Formula, Space group, Theory, Remark, Result
ordered Mg₀.₅Zn₀.₅S₀.₇₅Te₀.₂₅, "R3m, #160", GGA-PBEsol, doubtful: the gap is so narrow that the bands may be inverted, harmonic average of the effective mass of holes over crystal directions 0.348 mₑ
BaSr3H4N4, Imm2, r2SCAN meta-GGA, -, harmonic average of the effective mass of holes over crystal directions 1.047 mₑ; highest zone-center phonon frequency of the computed cell 3272 cm^-1; SrHN–BaHN mixing energy (Cmcm endmembers as reference) 13.16 meV per atom
ordered SiS₀.₅Te₁.₅, "Cm, #8", DFT-LDA, doubtful: the gap is so narrow that the bands may be inverted, harmonic average of the effective mass of holes over crystal directions 0.914 mₑ
Pb₃MgS₄, "Amm2, #38", GGA-PBEsol, -, harmonic average of the effective mass of holes over crystal directions 0.218 mₑ
ordered Cd₀.₂₅Mg₀.₇₅O, "R3m, #160", DFT-LDA, -, harmonic average of the effective mass of holes over crystal directions 1.056 mₑ
Rb₂CdFCl₃, "Immm, #71", HSE06 hybrid DFT, doubtful, harmonic average of the effective mass of holes over crystal directions 1.663 mₑ
LaY₃Se₆, "Fdd2, #43", GGA-PBEsol, -, harmonic average of the effective mass of holes over crystal directions 0.531 mₑ; shear modulus (VRH average) 23.62 GPa; E_VRH 59.27 GPa; highest zone-center phonon frequency of the computed cell 225.1 cm^-1; La₂Se₃–Y₂Se₃ mixing energy (Fddd endmembers as reference) 17.34 meV per atom; ν (Hill average) 0.255
Ba₃WO₆, "C2/m, #12", mTASK, -, harmonic average of the effective mass of holes over crystal directions 1.859 mₑ
ordered Cs₀.₅Rb₀.₅H, "R3m, #160", optB88-vdW, -, harmonic average of the effective mass of holes over crystal directions 0.836 mₑ; shear modulus (VRH average) 7.92 GPa; E_VRH 19.50 GPa; stiffness matrix element C11 22.12 GPa; stiffness matrix element C12 8.49 GPa
LiAgCdSiSe₃Te, "P1, #1", optB86b-vdW, -, harmonic average of the effective mass of holes over crystal directions 0.854 mₑ
TiPd2O6, P-31m, GGA-PBEsol, doubtful, harmonic average of the effective mass of holes over crystal directions 1.133 mₑ
Rb₃ClBr₂, "P3̄m1, #164", DFT-LDA, -, harmonic average of the effective mass of holes over crystal directions 1.411 mₑ; shear modulus (VRH average) 9.04 GPa; E_VRH 23.74 GPa; stiffness matrix element C11 33.00 GPa; stiffness matrix element C12 12.33 GPa
Ba3As2P, P-62m, r2SCAN+D3(BJ), -, harmonic average of the effective mass of holes over crystal directions 0.757 mₑ
Li₂LaBiTe₄, "P2/m, #10", rMS-RPBEl, -, harmonic average of the effective mass of holes over crystal directions 0.292 mₑ
Y2C3N6, C2/m, SG4, doubtful, harmonic average of the effective mass of holes over crystal directions 1.537 mₑ
SnPbCdO₂Cl₂, "Cm, #8", r2SCAN+rVV10, -, harmonic average of the effective mass of holes over crystal directions 1.469 mₑ; highest zone-center phonon frequency of the computed cell 473.4 cm^-1; Sn₂CdO₂Cl₂–Pb₂CdO₂Cl₂ mixing energy (C2/m endmembers as reference) -6.022 meV per atom
Ba₄Pd₃PtTe₄, "C2, #5", HSE06 hybrid DFT, -, harmonic average of the effective mass of holes over crystal directions 0.270 mₑ; BaPdTe–BaPtTe mixing energy (I41md endmembers as reference) 0.686 meV per atom
ordered Cs₀.₅Rb₀.₅PbI₃, "Pmn2₁, #31", GGA-PBEsol, -, harmonic average of the effective mass of holes over crystal directions 0.758 mₑ; shear modulus (VRH average) 6.34 GPa; E_VRH 16.44 GPa; ν (Hill average) 0.296; polycrystalline P-wave velocity 2.012 km s⁻¹
ZnHfO₃, "R3c, #161", TASK, doubtful, harmonic average of the effective mass of holes over crystal directions 3.226 mₑ
ordered Sr₀.₅Ca₀.₅FBr, "P1̄, #2", r2SCAN meta-GGA, doubtful, harmonic average of the effective mass of holes over crystal directions 1.440 mₑ
BiSbOSe₂, "Cmc2₁, #36", r2SCAN meta-GGA, -, harmonic average of the effective mass of holes over crystal directions 0.505 mₑ; highest zone-center phonon frequency of the computed cell 411.9 cm^-1
CdAl4P4S, R3m, r2SCAN meta-GGA, -, harmonic average of the effective mass of holes over crystal directions 0.443 mₑ
Zr₂SnPtS₈, "P3m1, #156", TM, -, harmonic average of the effective mass of holes over crystal directions 1.996 mₑ
LaYTl₂TeS₃, "Pm, #6", GGA-PBEsol, -, harmonic average of the effective mass of holes over crystal directions 0.400 mₑ; shear modulus (VRH average) 18.14 GPa; E_VRH 45.76 GPa; highest zone-center phonon frequency of the computed cell 249.6 cm^-1; LaYTl₂S₄–LaYTl₂Te₄ mixing energy (P2/m endmembers as reference) 21.68 meV per atom; ν (Hill average) 0.261
BaNb₂O₆, "P4/mmm, #123", rev-vdW-DF2, doubtful, harmonic average of the effective mass of holes over crystal directions 1.397 mₑ
BaSrSbF, P4/nmm, EV93, -, harmonic average of the effective mass of holes over crystal directions 0.866 mₑ
InAl4As3P2, Imm2, WC, -, harmonic average of the effective mass of holes over crystal directions 0.271 mₑ
Cd₄PbSTe₄, "R3m, #160", r2SCAN meta-GGA, -, harmonic average of the effective mass of holes over crystal directions 0.387 mₑ
MgGa₂SeS₂Te, "P1, #1", r2SCAN meta-GGA, doubtful, harmonic average of the effective mass of holes over crystal directions 0.474 mₑ
Ba3Ga2O6, I4/mmm, MS1, -, harmonic average of the effective mass of holes over crystal directions 1.220 mₑ
KIrS₂, "P3m1, #156", PBEsol+SOC, -, harmonic average of the effective mass of holes over crystal directions 1.087 mₑ
Sr₂NBr, "R3m, #160", GGA-PBEsol, doubtful: two programs disagree under PBEsol, harmonic average of the effective mass of holes over crystal directions 3.225 mₑ